Relaxed structures from a DFT study of these cases:
- a 2-atom Sn cluster on 4H-SiC(0001), with one H on each top Si atom
- a single Sn adatom on 4H-SiC(0001), with one H on each top Si atom
- a 3-atom Sn cluster on 4H-SiC(0001), with one H on each top Si atom
- a 4-atom Sn cluster on 4H-SiC(0001), with one H on each top Si atom
- a 5-atom Sn cluster on 4H-SiC(0001), with one H on each top Si atom
- a 6-atom Sn cluster on 4H-SiC(0001), with one H on each top Si atom

They can include metastable forms and reference structures, such as a clean host or a free molecule. Learned potentials proposed many of the starting structures, and made any amorphous part.

A slab (C48H24Si48Sn3, net moment 2 μB), relaxed in r2SCAN+rVV10 with the first 36 atoms held:
123
Lattice="10.6518 0 0 -5.3259 9.2248 0 0 0 29.3" pbc="T T F"
H 0 0 2
H 5.326 0 2
H 2.663 1.537 2
H 7.989 1.537 2
H 0 3.075 2
H 5.326 3.075 2
H -2.663 4.612 2
H 2.663 4.612 2
H 0 6.15 2
H 5.326 6.15 2
H -2.663 7.687 2
H 2.663 7.687 2
C 0 0 3.098
C 5.326 0 3.098
C 2.663 1.537 3.098
C 7.989 1.537 3.098
C 0 3.075 3.098
C 5.326 3.075 3.098
C -2.663 4.612 3.098
C 2.663 4.612 3.098
C 0 6.15 3.098
C 5.326 6.15 3.098
C -2.663 7.687 3.098
C 2.663 7.687 3.098
Si 3.551 0 3.729
Si 8.876 0 3.729
Si 0.888 1.537 3.729
Si 6.214 1.537 3.729
Si -1.775 3.075 3.729
Si 3.551 3.075 3.729
Si 0.888 4.612 3.729
Si 6.214 4.612 3.729
Si -1.775 6.15 3.729
Si 3.551 6.15 3.729
Si -4.438 7.687 3.729
Si 0.888 7.687 3.729
C 3.551 0 5.617
C 8.877 0 5.617
C 0.888 1.537 5.617
C 6.214 1.538 5.617
C -1.775 3.075 5.617
C 3.551 3.075 5.617
C 0.888 4.612 5.617
C 6.214 4.612 5.617
C -1.775 6.149 5.617
C 3.551 6.15 5.617
C -4.438 7.687 5.617
C 0.888 7.687 5.617
Si 0.001 -0.001 6.245
Si 5.326 0 6.245
Si 2.663 1.538 6.245
Si 7.989 1.537 6.245
Si 0 3.075 6.245
Si 5.326 3.075 6.246
Si -2.663 4.612 6.246
Si 2.663 4.612 6.246
Si 0 6.15 6.246
Si 5.326 6.149 6.245
Si -2.662 7.687 6.245
Si 2.663 7.687 6.245
C 0.001 -0.001 8.128
C 5.326 0 8.129
C 2.663 1.538 8.129
C 7.989 1.538 8.128
C 0 3.075 8.128
C 5.326 3.075 8.129
C -2.663 4.612 8.129
C 2.663 4.612 8.129
C 0 6.15 8.129
C 5.327 6.149 8.128
C -2.662 7.686 8.129
C 2.663 7.687 8.128
Si 1.777 0 8.762
Si 7.101 0 8.763
Si -0.887 1.538 8.761
Si 4.439 1.537 8.764
Si 1.775 3.075 8.764
Si 7.101 3.075 8.764
Si -0.887 4.612 8.765
Si 4.438 4.612 8.764
Si -3.55 6.149 8.764
Si 1.775 6.15 8.764
Si -0.887 7.688 8.764
Si 4.439 7.686 8.761
C 1.776 0 10.654
C 7.101 0 10.656
C -0.888 1.538 10.652
C 4.439 1.538 10.656
C 1.775 3.075 10.656
C 7.102 3.075 10.656
C -0.887 4.612 10.657
C 4.439 4.613 10.657
C -3.55 6.149 10.656
C 1.775 6.149 10.656
C -0.887 7.687 10.656
C 4.438 7.686 10.652
Si -0.001 0 11.262
Si 5.326 0 11.274
Si 2.663 1.537 11.272
Si 7.99 1.538 11.27
Si 0 3.074 11.273
Si 5.326 3.075 11.274
Si -2.663 4.612 11.274
Si 2.663 4.612 11.273
Si 0 6.15 11.274
Si 5.327 6.151 11.273
Si -2.663 7.687 11.272
Si 2.663 7.687 11.27
H 5.327 0 12.765
H 10.647 0 12.756
H 2.66 1.536 12.763
H 7.994 1.538 12.762
H -0.001 3.067 12.764
H 5.327 3.074 12.764
H -2.664 4.612 12.765
H 2.662 4.612 12.764
H 0.002 6.15 12.764
H 5.325 6.158 12.764
H -2.666 7.688 12.763
H 2.668 7.687 12.761
Sn 1.185 0.001 15.625
Sn 8.978 0.007 15.655
Sn 10.436 0.034 18.077

A slab (C48H24Si48Sn3, net moment 2 μB), relaxed in PBEsol with the first 36 atoms held:
123
Lattice="10.6518 0 0 -5.3259 9.2248 0 0 0 29.3" pbc="T T F"
H 0 0 2
H 5.326 0 2
H 2.663 1.537 2
H 7.989 1.537 2
H 0 3.075 2
H 5.326 3.075 2
H -2.663 4.612 2
H 2.663 4.612 2
H 0 6.15 2
H 5.326 6.15 2
H -2.663 7.687 2
H 2.663 7.687 2
C 0 0 3.098
C 5.326 0 3.098
C 2.663 1.537 3.098
C 7.989 1.537 3.098
C 0 3.075 3.098
C 5.326 3.075 3.098
C -2.663 4.612 3.098
C 2.663 4.612 3.098
C 0 6.15 3.098
C 5.326 6.15 3.098
C -2.663 7.687 3.098
C 2.663 7.687 3.098
Si 3.551 0 3.729
Si 8.876 0 3.729
Si 0.888 1.537 3.729
Si 6.214 1.537 3.729
Si -1.775 3.075 3.729
Si 3.551 3.075 3.729
Si 0.888 4.612 3.729
Si 6.214 4.612 3.729
Si -1.775 6.15 3.729
Si 3.551 6.15 3.729
Si -4.438 7.687 3.729
Si 0.888 7.687 3.729
C 3.551 0 5.618
C 8.876 0 5.617
C 0.888 1.537 5.617
C 6.214 1.537 5.617
C -1.776 3.075 5.617
C 3.551 3.075 5.617
C 0.888 4.612 5.617
C 6.214 4.613 5.617
C 3.551 6.15 5.618
C -1.775 6.15 5.617
C -4.438 7.688 5.617
C 0.888 7.687 5.617
Si 0 0 6.247
Si 5.327 0 6.247
Si 2.663 1.537 6.247
Si 7.989 1.537 6.247
Si 0 3.075 6.246
Si 5.327 3.075 6.247
Si -2.663 4.613 6.247
Si 2.663 4.612 6.246
Si 0 6.149 6.247
Si 5.326 6.15 6.247
Si -2.663 7.687 6.247
Si 2.663 7.687 6.247
C 0 -0.001 8.131
C 5.327 0 8.133
C 2.664 1.537 8.131
C 7.989 1.537 8.132
C 0 3.075 8.131
C 5.327 3.075 8.131
C -2.663 4.613 8.132
C 2.663 4.612 8.131
C 0 6.15 8.131
C 5.326 6.15 8.132
C -2.662 7.688 8.132
C 2.663 7.687 8.132
Si 1.775 0 8.765
Si 7.102 0 8.768
Si -0.888 1.537 8.765
Si 4.439 1.537 8.766
Si 1.775 3.074 8.764
Si 7.102 3.075 8.767
Si -0.888 4.612 8.765
Si 4.439 4.612 8.765
Si 1.775 6.149 8.765
Si -3.55 6.15 8.767
Si -0.887 7.687 8.767
Si 4.438 7.687 8.767
C 7.101 -0.001 10.662
C 4.439 1.537 10.658
C 9.764 1.536 10.656
C 1.776 3.075 10.657
C 7.101 3.074 10.661
C -0.888 4.613 10.657
C 4.439 4.611 10.657
C -3.551 6.15 10.661
C 1.775 6.149 10.657
C -0.887 7.687 10.661
C 4.438 7.686 10.661
C -3.551 9.224 10.658
Si 0 0 11.275
Si 5.326 0.001 11.279
Si 2.663 1.537 11.273
Si 7.99 1.537 11.278
Si -0.001 3.075 11.271
Si 5.325 3.075 11.276
Si -2.662 4.612 11.277
Si 2.664 4.613 11.273
Si 0.001 6.149 11.275
Si 5.326 6.148 11.278
Si -2.663 7.688 11.278
Si 2.663 7.686 11.278
H 0.003 0.006 12.78
H 5.324 0.003 12.782
H 2.664 1.534 12.777
H 7.995 1.538 12.781
H -0.006 3.075 12.773
H 5.319 3.075 12.781
H -2.658 4.612 12.781
H 2.666 4.616 12.776
H 0.004 6.143 12.78
H 5.323 6.145 12.781
H -2.664 7.69 12.781
H 2.661 7.682 12.782
Sn 0.576 1.955 15.902
Sn 3.236 2.932 15.851
Sn 1.061 4.741 15.994

A slab (C48H24Si48Sn3, net moment 2 μB), relaxed in rev-vdW-DF2 with the first 36 atoms held:
123
Lattice="10.6518 0 0 -5.3259 9.2248 0 0 0 29.3" pbc="T T F"
H 0 0 2
H 5.326 0 2
H 2.663 1.537 2
H 7.989 1.537 2
H 0 3.075 2
H 5.326 3.075 2
H -2.663 4.612 2
H 2.663 4.612 2
H 0 6.15 2
H 5.326 6.15 2
H -2.663 7.687 2
H 2.663 7.687 2
C 0 0 3.098
C 5.326 0 3.098
C 2.663 1.537 3.098
C 7.989 1.537 3.098
C 0 3.075 3.098
C 5.326 3.075 3.098
C -2.663 4.612 3.098
C 2.663 4.612 3.098
C 0 6.15 3.098
C 5.326 6.15 3.098
C -2.663 7.687 3.098
C 2.663 7.687 3.098
Si 3.551 0 3.729
Si 8.876 0 3.729
Si 0.888 1.537 3.729
Si 6.214 1.537 3.729
Si -1.775 3.075 3.729
Si 3.551 3.075 3.729
Si 0.888 4.612 3.729
Si 6.214 4.612 3.729
Si -1.775 6.15 3.729
Si 3.551 6.15 3.729
Si -4.438 7.687 3.729
Si 0.888 7.687 3.729
C 3.551 0 5.624
C 8.876 0 5.624
C 0.888 1.537 5.624
C 6.214 1.537 5.624
C -1.776 3.075 5.624
C 3.552 3.074 5.624
C 0.888 4.612 5.624
C 6.214 4.613 5.624
C 3.551 6.149 5.624
C -1.775 6.151 5.624
C -4.438 7.688 5.624
C 0.888 7.687 5.624
Si 0 0 6.259
Si 5.327 0 6.26
Si 2.663 1.537 6.259
Si 7.989 1.537 6.259
Si 0 3.075 6.259
Si 5.327 3.075 6.259
Si -2.662 4.613 6.259
Si 2.663 4.612 6.259
Si 0 6.149 6.259
Si 5.326 6.15 6.259
Si -2.663 7.688 6.26
Si 2.663 7.687 6.259
C 0 -0.001 8.149
C 2.665 1.537 8.149
C 7.988 1.537 8.15
C 0 3.075 8.149
C 5.327 3.075 8.149
C -2.664 4.614 8.15
C 2.664 4.612 8.149
C 0 6.15 8.149
C 2.663 7.686 8.15
C 5.327 0 8.15
C 5.326 6.15 8.15
C -2.662 7.688 8.15
Si 1.775 0 8.788
Si 7.102 -0.001 8.791
Si -0.888 1.537 8.788
Si 4.44 1.538 8.789
Si 1.775 3.074 8.788
Si 7.103 3.075 8.79
Si -0.888 4.613 8.788
Si 4.439 4.612 8.789
Si 1.775 6.149 8.789
Si -3.55 6.151 8.79
Si -0.887 7.687 8.79
Si 4.438 7.687 8.79
C 1.776 -0.001 10.688
C 7.102 -0.001 10.691
C 4.439 1.537 10.688
C 9.764 1.536 10.687
C 1.776 3.075 10.687
C 7.102 3.075 10.691
C -0.888 4.614 10.686
C 4.439 4.612 10.687
C -3.55 6.15 10.691
C 1.775 6.15 10.687
C -0.887 7.688 10.691
C 4.439 7.686 10.691
Si 0.001 0 11.311
Si 5.327 0.001 11.316
Si 2.664 1.537 11.309
Si 7.99 1.537 11.314
Si -0.001 3.075 11.306
Si 5.326 3.075 11.313
Si -2.662 4.612 11.314
Si 2.664 4.613 11.31
Si 0.001 6.149 11.312
Si 5.326 6.148 11.314
Si -2.663 7.688 11.314
Si 2.663 7.686 11.314
H 0.003 0.004 12.813
H 5.324 0.002 12.816
H 2.664 1.534 12.81
H 7.993 1.538 12.815
H -0.005 3.075 12.806
H 5.321 3.075 12.815
H -2.658 4.612 12.815
H 2.666 4.617 12.81
H 0.003 6.145 12.814
H 5.324 6.146 12.815
H -2.664 7.691 12.815
H 2.662 7.683 12.815
Sn 0.547 1.956 15.934
Sn 3.245 2.928 15.893
Sn 1.057 4.773 16.032

A slab (C48H24Si48Sn3, net moment 2 μB), relaxed in PBEsol with the first 36 atoms held:
123
Lattice="10.6518 0 0 -5.3259 9.2248 0 0 0 29.3" pbc="T T F"
H 0 0 2
H 5.326 0 2
H 2.663 1.537 2
H 7.989 1.537 2
H 0 3.075 2
H 5.326 3.075 2
H -2.663 4.612 2
H 2.663 4.612 2
H 0 6.15 2
H 5.326 6.15 2
H -2.663 7.687 2
H 2.663 7.687 2
C 0 0 3.098
C 5.326 0 3.098
C 2.663 1.537 3.098
C 7.989 1.537 3.098
C 0 3.075 3.098
C 5.326 3.075 3.098
C -2.663 4.612 3.098
C 2.663 4.612 3.098
C 0 6.15 3.098
C 5.326 6.15 3.098
C -2.663 7.687 3.098
C 2.663 7.687 3.098
Si 3.551 0 3.729
Si 8.876 0 3.729
Si 0.888 1.537 3.729
Si 6.214 1.537 3.729
Si -1.775 3.075 3.729
Si 3.551 3.075 3.729
Si 0.888 4.612 3.729
Si 6.214 4.612 3.729
Si -1.775 6.15 3.729
Si 3.551 6.15 3.729
Si -4.438 7.687 3.729
Si 0.888 7.687 3.729
C 3.551 0 5.617
C 8.877 0 5.617
C 0.888 1.537 5.617
C 6.214 1.537 5.617
C -1.775 3.075 5.617
C 3.551 3.075 5.617
C 0.888 4.613 5.617
C 6.214 4.612 5.617
C 3.551 6.149 5.617
C -1.775 6.15 5.617
C -4.438 7.687 5.617
C 0.888 7.687 5.617
Si 0 0 6.247
Si 5.326 0 6.248
Si 2.663 1.537 6.247
Si 7.989 1.537 6.247
Si 0 3.075 6.247
Si 5.326 3.074 6.247
Si -2.662 4.612 6.247
Si 2.663 4.612 6.247
Si 0 6.15 6.247
Si 5.326 6.149 6.247
Si -2.663 7.687 6.248
Si 2.663 7.687 6.247
C 0 0 8.132
C 5.326 0 8.132
C 2.663 1.538 8.132
C 7.989 1.536 8.132
C 0 3.075 8.132
C 5.327 3.074 8.132
C -2.663 4.612 8.132
C 2.664 4.612 8.132
C 5.326 6.149 8.132
C 0 6.15 8.132
C -2.663 7.687 8.132
C 2.663 7.687 8.132
Si 1.775 0 8.768
Si 7.101 -0.001 8.768
Si -0.887 1.538 8.768
Si 4.438 1.537 8.768
Si 1.775 3.075 8.768
Si 7.102 3.074 8.767
Si -0.887 4.612 8.768
Si 4.439 4.611 8.767
Si -3.55 6.149 8.767
Si 1.775 6.149 8.768
Si -0.888 7.687 8.768
Si 4.438 7.687 8.767
C 1.775 0 10.66
C 7.102 -0.001 10.661
C -0.887 1.537 10.661
C 4.439 1.538 10.661
C 1.775 3.075 10.661
C 7.102 3.074 10.659
C -0.888 4.613 10.66
C 4.439 4.613 10.66
C -3.551 6.15 10.66
C 1.775 6.15 10.661
C -0.888 7.687 10.661
C 4.438 7.687 10.659
Si 0 0 11.278
Si 5.326 0 11.278
Si 2.663 1.538 11.278
Si 7.989 1.537 11.278
Si 0 3.075 11.278
Si 5.327 3.075 11.276
Si -2.663 4.612 11.275
Si 2.663 4.613 11.279
Si 0 6.15 11.279
Si 5.326 6.151 11.276
Si -2.663 7.688 11.278
Si 2.663 7.686 11.279
H 5.325 0 12.781
H 2.664 1.538 12.781
H 7.988 1.541 12.781
H -0.001 3.076 12.781
H 5.327 3.083 12.783
H 2.67 4.612 12.784
H 7.983 4.616 12.782
H -0.003 6.149 12.782
H 5.329 6.147 12.784
H -2.666 7.68 12.783
H 2.666 7.686 12.782
H -5.325 9.223 12.781
Sn 4.82 4.607 15.52
Sn -3.254 5.821 15.549
Sn 6.355 4.632 17.888

A slab (C48H24Si48Sn3, net moment 2 μB), relaxed in rev-vdW-DF2 with the first 36 atoms held:
123
Lattice="10.6518 0 0 -5.3259 9.2248 0 0 0 29.3" pbc="T T F"
H 0 0 2
H 5.326 0 2
H 2.663 1.537 2
H 7.989 1.537 2
H 0 3.075 2
H 5.326 3.075 2
H -2.663 4.612 2
H 2.663 4.612 2
H 0 6.15 2
H 5.326 6.15 2
H -2.663 7.687 2
H 2.663 7.687 2
C 0 0 3.098
C 5.326 0 3.098
C 2.663 1.537 3.098
C 7.989 1.537 3.098
C 0 3.075 3.098
C 5.326 3.075 3.098
C -2.663 4.612 3.098
C 2.663 4.612 3.098
C 0 6.15 3.098
C 5.326 6.15 3.098
C -2.663 7.687 3.098
C 2.663 7.687 3.098
Si 3.551 0 3.729
Si 8.876 0 3.729
Si 0.888 1.537 3.729
Si 6.214 1.537 3.729
Si -1.775 3.075 3.729
Si 3.551 3.075 3.729
Si 0.888 4.612 3.729
Si 6.214 4.612 3.729
Si -1.775 6.15 3.729
Si 3.551 6.15 3.729
Si -4.438 7.687 3.729
Si 0.888 7.687 3.729
C 3.551 0 5.624
C 8.877 0 5.624
C 0.888 1.537 5.624
C 6.214 1.538 5.624
C -1.775 3.075 5.624
C 3.551 3.075 5.624
C 0.888 4.612 5.624
C 6.213 4.613 5.624
C -1.775 6.149 5.624
C 3.551 6.15 5.624
C -4.438 7.688 5.624
C 0.888 7.687 5.624
Si 0 0 6.259
Si 5.327 0 6.259
Si 2.664 1.537 6.259
Si 7.989 1.537 6.259
Si 0 3.074 6.259
Si 5.326 3.075 6.259
Si -2.663 4.612 6.259
Si 2.663 4.613 6.26
Si 0.001 6.149 6.259
Si 5.326 6.15 6.259
Si -2.662 7.687 6.259
Si 2.663 7.688 6.259
C 0.001 0 8.149
C 5.326 0 8.15
C 2.663 1.537 8.15
C 7.989 1.538 8.149
C 5.325 3.075 8.149
C -2.662 4.612 8.149
C 0 6.149 8.15
C 5.326 6.15 8.149
C -2.662 7.687 8.149
C 2.663 7.688 8.15
C 0 3.074 8.15
C 2.662 4.612 8.15
Si 1.776 0 8.79
Si 7.102 0 8.79
Si -0.888 1.537 8.79
Si 4.439 1.537 8.789
Si 1.775 3.074 8.79
Si 7.101 3.075 8.787
Si -0.887 4.612 8.789
Si 4.438 4.613 8.789
Si -3.55 6.15 8.788
Si 1.776 6.15 8.79
Si -0.886 7.687 8.79
Si 4.438 7.688 8.788
C 1.776 0 10.689
C 7.101 0.001 10.69
C -0.888 1.538 10.69
C 4.438 1.537 10.689
C 1.776 3.074 10.69
C 7.101 3.074 10.686
C -0.886 4.612 10.688
C 4.438 4.612 10.689
C -3.549 6.149 10.688
C 1.775 6.15 10.689
C -0.887 7.687 10.69
C 4.438 7.688 10.687
Si 0.001 0 11.313
Si 5.325 0 11.314
Si 2.663 1.537 11.315
Si 7.989 1.538 11.314
Si 0.001 3.075 11.315
Si 5.327 3.074 11.31
Si -2.662 4.611 11.308
Si 2.662 4.612 11.313
Si 0 6.149 11.314
Si 5.326 6.151 11.307
Si -2.662 7.688 11.312
Si 2.663 7.688 11.312
H 5.324 0.001 12.815
H 2.664 1.537 12.815
H 7.986 1.542 12.814
H 0 3.077 12.815
H 5.331 3.075 12.812
H 2.663 4.613 12.814
H 7.987 4.607 12.81
H 0 6.148 12.815
H 5.326 6.154 12.81
H -2.665 7.687 12.813
H 2.666 7.685 12.813
H 5.326 9.22 12.814
Sn 4.828 4.6 15.646
Sn -3.209 5.823 15.675
Sn 6.404 4.58 18.031

A slab (C48H24Si48Sn4), relaxed in r2SCAN+rVV10 with the first 36 atoms held:
124
Lattice="10.6518 0 0 -5.3259 9.2248 0 0 0 29.3" pbc="T T F"
H 0 0 2
H 5.326 0 2
H 2.663 1.537 2
H 7.989 1.537 2
H 0 3.075 2
H 5.326 3.075 2
H -2.663 4.612 2
H 2.663 4.612 2
H 0 6.15 2
H 5.326 6.15 2
H -2.663 7.687 2
H 2.663 7.687 2
C 0 0 3.098
C 5.326 0 3.098
C 2.663 1.537 3.098
C 7.989 1.537 3.098
C 0 3.075 3.098
C 5.326 3.075 3.098
C -2.663 4.612 3.098
C 2.663 4.612 3.098
C 0 6.15 3.098
C 5.326 6.15 3.098
C -2.663 7.687 3.098
C 2.663 7.687 3.098
Si 3.551 0 3.729
Si 8.876 0 3.729
Si 0.888 1.537 3.729
Si 6.214 1.537 3.729
Si -1.775 3.075 3.729
Si 3.551 3.075 3.729
Si 0.888 4.612 3.729
Si 6.214 4.612 3.729
Si -1.775 6.15 3.729
Si 3.551 6.15 3.729
Si -4.438 7.687 3.729
Si 0.888 7.687 3.729
C 3.551 0 5.617
C 8.877 0 5.616
C 0.888 1.538 5.617
C 6.214 1.537 5.617
C -1.775 3.075 5.617
C 3.551 3.075 5.617
C 0.888 4.612 5.617
C 6.214 4.612 5.616
C -1.776 6.15 5.617
C 3.551 6.15 5.616
C -4.438 7.688 5.616
C 0.887 7.687 5.616
Si 0.001 0 6.245
Si 5.326 0 6.246
Si 2.663 1.537 6.247
Si 7.989 1.538 6.246
Si 0 3.075 6.246
Si 5.327 3.074 6.246
Si -2.663 4.612 6.246
Si 2.663 4.612 6.245
Si -0.001 6.149 6.246
Si 5.327 6.149 6.244
Si -2.663 7.687 6.246
Si 2.663 7.687 6.244
C 0.001 0.001 8.128
C 5.325 0 8.129
C 2.663 1.537 8.13
C 7.989 1.538 8.129
C 0.001 3.075 8.13
C 5.327 3.073 8.129
C -2.662 4.612 8.129
C 2.663 4.612 8.127
C -0.001 6.149 8.129
C 5.327 6.149 8.126
C -2.662 7.688 8.129
C 2.662 7.688 8.126
Si 1.776 -0.001 8.765
Si 7.101 0.001 8.763
Si -0.888 1.538 8.765
Si 4.439 1.537 8.767
Si 1.776 3.074 8.765
Si 7.101 3.075 8.766
Si -0.888 4.612 8.767
Si 4.439 4.611 8.76
Si -3.549 6.149 8.763
Si 1.774 6.149 8.76
Si -0.887 7.687 8.766
Si 4.439 7.687 8.758
C 4.438 7.687 10.647
C 1.775 0 10.658
C 7.1 0.001 10.653
C -0.888 1.537 10.658
C 4.438 1.537 10.659
C 1.776 3.075 10.659
C 7.101 3.074 10.659
C -0.888 4.612 10.659
C 4.439 4.611 10.651
C -3.549 6.149 10.653
C 1.774 6.149 10.651
C -0.888 7.687 10.659
Si 5.327 -0.001 11.277
Si 2.663 1.537 11.279
Si 7.988 1.536 11.277
Si 0 3.075 11.278
Si 5.326 3.075 11.276
Si -2.664 4.613 11.277
Si 2.665 4.615 11.263
Si 0.001 6.15 11.277
Si 5.327 6.15 11.262
Si -2.663 7.686 11.277
Si 2.663 7.688 11.262
Si 5.325 9.222 11.266
H 2.66 1.539 12.769
H 7.991 1.529 12.767
H 0.003 3.073 12.769
H 5.32 3.083 12.767
H 2.669 4.622 12.762
H 7.985 4.617 12.767
H 0.011 6.149 12.767
H 5.327 6.148 12.752
H -2.67 7.684 12.767
H 2.661 7.688 12.752
H 0.007 9.223 12.767
H 5.32 9.217 12.763
Sn 2.787 4.801 15.606
Sn 2.639 7.631 15.61
Sn 5.244 6.202 15.665
Sn 5.104 9.023 15.659

A slab (C48H24Si48Sn4), relaxed in r2SCAN+rVV10 with the first 36 atoms held:
124
Lattice="10.6518 0 0 -5.3259 9.2248 0 0 0 29.3" pbc="T T F"
H 0 0 2
H 5.326 0 2
H 2.663 1.537 2
H 7.989 1.537 2
H 0 3.075 2
H 5.326 3.075 2
H -2.663 4.612 2
H 2.663 4.612 2
H 0 6.15 2
H 5.326 6.15 2
H -2.663 7.687 2
H 2.663 7.687 2
C 0 0 3.098
C 5.326 0 3.098
C 2.663 1.537 3.098
C 7.989 1.537 3.098
C 0 3.075 3.098
C 5.326 3.075 3.098
C -2.663 4.612 3.098
C 2.663 4.612 3.098
C 0 6.15 3.098
C 5.326 6.15 3.098
C -2.663 7.687 3.098
C 2.663 7.687 3.098
Si 3.551 0 3.729
Si 8.876 0 3.729
Si 0.888 1.537 3.729
Si 6.214 1.537 3.729
Si -1.775 3.075 3.729
Si 3.551 3.075 3.729
Si 0.888 4.612 3.729
Si 6.214 4.612 3.729
Si -1.775 6.15 3.729
Si 3.551 6.15 3.729
Si -4.438 7.687 3.729
Si 0.888 7.687 3.729
C 3.551 0 5.617
C 8.877 0 5.617
C 0.888 1.537 5.617
C 6.214 1.537 5.617
C -1.775 3.075 5.617
C 3.551 3.075 5.617
C 0.888 4.612 5.617
C 6.214 4.612 5.617
C -1.775 6.15 5.617
C 3.551 6.15 5.617
C -4.438 7.687 5.617
C 0.888 7.687 5.617
Si 0 0 6.245
Si 5.326 0 6.245
Si 2.663 1.537 6.245
Si 7.989 1.538 6.245
Si 0 3.075 6.245
Si 5.326 3.075 6.245
Si -2.663 4.612 6.245
Si 2.663 4.613 6.245
Si 5.326 6.15 6.245
Si 0 6.15 6.245
Si -2.663 7.687 6.245
Si 2.663 7.687 6.245
C 0 0 8.128
C 5.326 0 8.129
C 2.663 1.537 8.128
C 7.989 1.538 8.128
C 0 3.075 8.128
C 5.326 3.075 8.129
C -2.663 4.613 8.128
C 2.663 4.613 8.129
C 5.326 6.149 8.129
C 0 6.15 8.129
C -2.663 7.687 8.129
C 2.663 7.687 8.128
Si 1.776 0 8.762
Si 7.101 0 8.761
Si -0.887 1.538 8.761
Si 4.438 1.538 8.764
Si 1.776 3.075 8.762
Si 7.101 3.075 8.762
Si -0.888 4.613 8.762
Si 4.438 4.612 8.764
Si -3.55 6.15 8.764
Si 1.776 6.15 8.764
Si -0.888 7.687 8.764
Si 4.438 7.687 8.762
C 1.776 0 10.654
C 7.101 0 10.653
C -0.886 1.538 10.654
C 4.439 1.538 10.656
C 1.776 3.075 10.654
C 7.101 3.076 10.654
C -0.888 4.614 10.652
C 4.439 4.613 10.657
C -3.55 6.15 10.657
C 1.776 6.15 10.657
C -0.887 7.688 10.657
C 4.438 7.687 10.654
Si 0.001 0 11.267
Si 5.327 0.001 11.272
Si 2.663 1.538 11.273
Si 7.989 1.538 11.265
Si 0.001 3.077 11.269
Si 5.327 3.075 11.273
Si -2.662 4.612 11.271
Si 2.663 4.612 11.273
Si 0 6.15 11.272
Si 5.326 6.15 11.272
Si -2.663 7.688 11.273
Si 2.664 7.689 11.27
H 5.332 0.002 12.763
H 2.66 1.537 12.764
H 7.986 1.536 12.756
H 0.001 3.083 12.758
H 5.331 3.074 12.764
H -2.66 4.606 12.763
H 2.661 4.609 12.764
H -0.001 6.147 12.762
H 5.324 6.154 12.763
H -2.665 7.691 12.764
H 2.665 7.694 12.762
H -5.324 9.22 12.758
Sn -0.273 1.53 15.621
Sn 7.574 1.625 15.917
Sn 1.195 0.419 17.759
Sn 9.04 0.525 18.079

A slab (C48H24Si48Sn4), relaxed in r2SCAN+rVV10 with the first 36 atoms held:
124
Lattice="10.6518 0 0 -5.3259 9.2248 0 0 0 29.3" pbc="T T F"
H 0 0 2
H 5.326 0 2
H 2.663 1.537 2
H 7.989 1.537 2
H 0 3.075 2
H 5.326 3.075 2
H -2.663 4.612 2
H 2.663 4.612 2
H 0 6.15 2
H 5.326 6.15 2
H -2.663 7.687 2
H 2.663 7.687 2
C 0 0 3.098
C 5.326 0 3.098
C 2.663 1.537 3.098
C 7.989 1.537 3.098
C 0 3.075 3.098
C 5.326 3.075 3.098
C -2.663 4.612 3.098
C 2.663 4.612 3.098
C 0 6.15 3.098
C 5.326 6.15 3.098
C -2.663 7.687 3.098
C 2.663 7.687 3.098
Si 3.551 0 3.729
Si 8.876 0 3.729
Si 0.888 1.537 3.729
Si 6.214 1.537 3.729
Si -1.775 3.075 3.729
Si 3.551 3.075 3.729
Si 0.888 4.612 3.729
Si 6.214 4.612 3.729
Si -1.775 6.15 3.729
Si 3.551 6.15 3.729
Si -4.438 7.687 3.729
Si 0.888 7.687 3.729
C 3.551 0 5.617
C 8.876 0 5.617
C 0.888 1.538 5.617
C 6.214 1.537 5.617
C -1.775 3.074 5.617
C 3.551 3.075 5.617
C 0.888 4.612 5.617
C 6.214 4.612 5.617
C -1.775 6.149 5.617
C 3.55 6.15 5.617
C -4.438 7.687 5.616
C 0.888 7.687 5.617
Si 0 0 6.244
Si 5.326 0 6.246
Si 2.664 1.538 6.245
Si 7.989 1.537 6.246
Si 0.001 3.075 6.247
Si 5.327 3.075 6.245
Si -2.662 4.612 6.244
Si 2.663 4.612 6.246
Si 0.001 6.149 6.245
Si 5.326 6.15 6.244
Si -2.662 7.687 6.244
Si 2.663 7.687 6.246
C 0 0.001 8.128
C 5.326 0 8.129
C 2.664 1.538 8.129
C 7.989 1.537 8.13
C 0.001 3.075 8.131
C 5.327 3.074 8.129
C -2.662 4.611 8.128
C 2.663 4.612 8.13
C 0.001 6.149 8.129
C 5.325 6.15 8.127
C -2.662 7.688 8.127
C 2.662 7.687 8.129
Si 1.776 0.001 8.761
Si 7.101 0 8.766
Si -0.887 1.537 8.766
Si 4.439 1.537 8.766
Si 1.776 3.075 8.767
Si 7.101 3.074 8.763
Si -0.887 4.612 8.764
Si 4.438 4.612 8.763
Si -3.551 6.15 8.757
Si 1.776 6.15 8.766
Si -0.886 7.687 8.762
Si 4.438 7.688 8.761
C -3.55 6.15 10.648
C 1.776 0.001 10.652
C 7.101 0 10.658
C -0.887 1.537 10.659
C 4.439 1.538 10.659
C 1.776 3.075 10.659
C 7.101 3.074 10.657
C -0.887 4.612 10.658
C 4.438 4.612 10.654
C 1.776 6.15 10.658
C -0.885 7.687 10.652
C 4.438 7.689 10.652
Si 2.663 1.536 11.276
Si 7.99 1.536 11.278
Si 0.001 3.074 11.278
Si 5.326 3.076 11.275
Si -2.664 4.614 11.256
Si 2.664 4.613 11.277
Si 0.001 6.151 11.275
Si 5.325 6.15 11.263
Si -2.661 7.688 11.262
Si 2.664 7.687 11.277
Si -5.324 9.223 11.27
Si 0 9.224 11.276
H 2.659 1.527 12.767
H 7.989 1.541 12.768
H -0.004 3.076 12.77
H 5.331 3.082 12.767
H 2.67 4.614 12.768
H 7.983 4.617 12.761
H -0.007 6.152 12.766
H 5.324 6.151 12.755
H -2.658 7.688 12.752
H 2.671 7.687 12.767
H -5.318 9.216 12.766
H -0.005 9.219 12.767
Sn 7.805 4.473 15.397
Sn 5.521 6.135 15.65
Sn -2.386 7.264 15.609
Sn -4.665 8.905 15.868
